DFT results

LDA+U run on MnPSe3 (C2/m) finished: net magnetic moment μ = 0.0 μ_B/atom